Calculated properties

When IrPtSi in F-43m, No. 216 is calculated with LDA, the DOS within ~0.4 eV of E$_{F}$ is 0.297 states/eV per atom.

When an antimony atom occupying a selenium lattice site (SbSe) in NiCo$_{2}$Se$_{4}$ in I4$_{1}$/amd, No. 141 (site fraction 1/16) is calculated with GGA-PBEsol, the DOS within ~0.4 eV of E$_{F}$ is 0.534 states/eV per atom.

We ran GGA-PBEsol on Zr substituting for Hf in VHf2TaC4 in R-3m (1 in 8) and found that its DOS within ~0.4 eV of E$_{F}$ is 0.331 states/eV per atom.

We ran optPBE-vdW on Bi substituting for Si (site 9 of 10) in Sn3GeSi10 in Cm (1 in 50) and found that its DOS within ~0.4 eV of E$_{F}$ is 0.140 states/eV per atom.

We ran LDA on Be$_{7}$FeCu$_{8}$ in I4/mmm, No. 139 (dopants on nearby sites) and found that its DOS within ~0.4 eV of E$_{F}$ is 0.347 states/eV per atom, its spin polarisation of the electronic states near the Fermi level is -18.03 %, its total magnetic moment per cell is 4.102 Bohr magnetons and its max. atomic spin moment m$_{s}$ is 2.019 Bohr magnetons.

When As substituting for Ir in Ir in I4/mmm (1 in 36) is calculated with TM, the DOS within ~0.4 eV of E$_{F}$ is 0.965 states/eV per atom.

When Ca$_{2}$Cu$_{3}$Al in P6$_{3}$/mmc, No. 194 is calculated with HSEsol, the DOS within ~0.4 eV of E$_{F}$ is 0.372 states/eV per atom.

When P substituting for C in Ni6Zn2C in P4/mmm (1 in 4) is calculated with HSE, the DOS within ~0.4 eV of E$_{F}$ is 0.302 states/eV per atom.

When Sc$_{10}$As$_{3}$Se$_{3}$ in P31m, No. 157 is calculated with LDA, the DOS within ~0.4 eV of E$_{F}$ is 0.735 states/eV per atom.

When Rh$_{12}$CoNi$_{3}$ in P4/mmm, No. 123 is calculated with optB86b-vdW+SOC, the DOS within ~0.4 eV of E$_{F}$ is 1.499 states/eV per atom, the max. atomic spin moment m$_{s}$ is 1.824 Bohr magnetons and the maximum absolute m$_{orb}$ over all atomic sites is 0.084 Bohr magnetons.

When Hf4Zr3Ti in Pmn21 is calculated with TPSS, the DOS within ~0.4 eV of E$_{F}$ is 1.095 states/eV per atom.

When La$_{2}$Y$_{3}$ScTe$_{6}$ in P-1, No. 2 is calculated with HSE, the DOS within ~0.4 eV of E$_{F}$ is 0.552 states/eV per atom.